When VTi3C2Si2 (Pmm2, no. 25) is calculated with DFT-r2SCAN, the density is 4.315 g/cc, the nearest-neighbor distance averaged over all atoms is 2.194 Å, the lattice parameter a is 2.978 Å, the b is 5.609 Å, the c-axis lattice parameter is 6.329 Å and the average of the 2 shortest interatomic distances from the V site is 2.036 Å.
When CaScTaAu2 (I-4m2) is calculated with DFT-r2SCAN, the density is 9.554 g/cc, the nearest-neighbor distance averaged over all atoms is 2.843 Å, the lattice parameter a is 4.444 Å, the c-axis lattice parameter is 11.61 Å and the average of the 5 shortest interatomic distances from the Au site is 2.710 Å.
We ran DFT-r2SCAN on CaZr2Pd2 (I4/mmm, no. 139) and found that its density is 6.236 g/cc, its nearest-neighbor distance averaged over all atoms is 2.832 Å, its lattice parameter a is 4.653 Å, its c-axis lattice parameter is 10.71 Å and its average of the 5 shortest interatomic distances from the Pd site is 2.683 Å.
When ordered K0.5Li0.5MgAs (P4mm, no. 99) is calculated with DFT-r2SCAN, the density is 2.695 g/cc, the nearest-neighbor distance averaged over all atoms is 2.833 Å, the lattice parameter a is 4.368 Å, the c-axis lattice parameter is 7.897 Å and the average of the 9 shortest interatomic distances from the Li site is 3.170 Å.
When VRhGa (I4mm, no. 107) is calculated with DFT-r2SCAN, the density is 9.130 g/cc, the nearest-neighbor distance averaged over all atoms is 2.605 Å, the lattice parameter a is 2.836 Å, the c-axis lattice parameter is 10.11 Å and the average of the 14 shortest interatomic distances from the Rh site is 2.784 Å.
When Hf2Ti3Ir (R-3m, no. 166) is calculated with DFT-r2SCAN, the density is 10.67 g/cc, the nearest-neighbor distance averaged over all atoms is 2.733 Å, the lattice parameter a is 5.518 Å, the c-axis lattice parameter is 12.27 Å and the average of the 16 shortest interatomic distances from the Hf site is 3.172 Å.
We ran DFT-r2SCAN on MgCd3Zn2Se6 (P1, no. 1) and found that its density is 5.097 g/cc, its nearest-neighbor distance averaged over all atoms is 2.515 Å, its lattice parameter a is 7.252 Å, its b is 7.273 Å, its c-axis lattice parameter is 7.290 Å and its average distance between Mg and its 4 nearest neighbours is 2.577 Å.
When TiW2 (Cmme, no. 67) is calculated with DFT-r2SCAN, the density is 14.20 g/cc, the nearest-neighbor distance averaged over all atoms is 2.730 Å, the lattice parameter a is 3.159 Å, the b is 4.520 Å, the c-axis lattice parameter is 13.61 Å and the average of the 14 shortest interatomic distances from the Ti site is 2.983 Å.
When SbTe2 (C2/m, no. 12) is calculated with DFT-r2SCAN, the density is 6.257 g/cc, the nearest-neighbor distance averaged over all atoms is 2.890 Å, the lattice parameter a is 15.58 Å, the b is 4.259 Å, the c-axis lattice parameter is 6.323 Å and the angle β between the conventional lattice vectors a and c is 107.5 degrees.
We ran DFT-r2SCAN on ordered Hf0.5Ti1.5Ge (Fmm2, no. 42) and found that its density is 7.628 g/cc, its nearest-neighbor distance averaged over all atoms is 2.655 Å, its lattice parameter a is 5.127 Å, its b is 9.001 Å, its c-axis lattice parameter is 8.818 Å and its average distance between Hf and its 15 nearest neighbours is 3.077 Å.
We ran DFT-r2SCAN on ScAgSn (Amm2, no. 38) and found that its density is 7.189 g/cc, its nearest-neighbor distance averaged over all atoms is 2.861 Å, its lattice parameter a is 3.286 Å, its b is 4.700 Å, its c-axis lattice parameter is 8.122 Å and its average of the 10 shortest interatomic distances from the Sn site is 3.043 Å.
When La2LiZnSi2 (P-6m2, no. 187) is calculated with DFT-r2SCAN, the density is 4.951 g/cc, the nearest-neighbor distance averaged over all atoms is 2.754 Å, the lattice parameter a is 4.375 Å, the c-axis lattice parameter is 8.219 Å and the average of the 3 shortest interatomic distances from the Li site is 2.526 Å.